Task: estimate the harmonic transition-state theory on r²SCAN+rVV10//rev-vdW-DF2 result for the reaction Mo(CH2CHCH2)Cp(CO)2* → Mo(CH2CHCH)Cp(CO)2* + H* on Mo(110) precovered with 9.1 NH per nm² (surface cell area 1.75 nm²) (remark: the same calculation in rev-vdW-DF2 missed its lab check on clean surfaces' barriers; the layer has a lower arrangement that the search missed; the layer rearranges into a higher form than its reference, and a lower one may exist; may be too fast, as any rise to the separated fragments isn't counted).
Answer: log10 of the rate constant of the forward reaction in s⁻¹ at 200 °C 3.1, log10 of the rate constant of the forward reaction in s⁻¹ at 300 °C 4.8, log10 of the rate constant of the forward reaction in s⁻¹ at 400 °C 6.0 and log10(s$_r$) at 300 °C, with s$_r$ the reactive sticking coefficient without blocking by the layer 0.0

Task: estimate the harmonic transition-state theory on rev-vdW-DF2 result for the reaction RhCp(CO)2* + H* → Rh(CO)2* + CpH* on Rh(211) precovered with 11.2 H per nm² (surface cell area 1.78 nm²) (remark: this method missed its lab check on clean surfaces' barriers; an adsorbate's ring lies on the surface, and has nearly left its metal; the barrier may be too low, as DFT didn't follow the whole path; DFT didn't follow the whole path; may be too fast, as any rise to the separated fragments isn't counted).
Answer: log10 of the forward reaction rate per site in s⁻¹ at unit coverages and 200 °C 4.9, log10 of the forward reaction rate per site in s⁻¹ at unit coverages and 300 °C 6.3 and log10 of the forward reaction rate per site in s⁻¹ at unit coverages and 400 °C 7.4